Calculated properties

At the SCAN+rVV10 level, Pb5Mg2S5Se2 (R3m) (remark: doubtful: it includes the strain energy of another functional's geometry) shows a formation energy of -0.84 eV per atom.
According to PBEsol, RbPbSbBr4Cl2 (C2) has a formation energy of -1.16 eV per atom.
At the PBEsol+D3(BJ) level, LiAuP₂ (Cm) (remark: doubtful: this method may have relaxed the cell to another structure than the given one) shows a formation energy of -0.27 eV per atom.
According to LDA, MgCd3Hg2Se2Te4 (P1) (remark: doubtful: it includes the strain energy of another functional's geometry) has a formation energy of -0.41 eV per atom.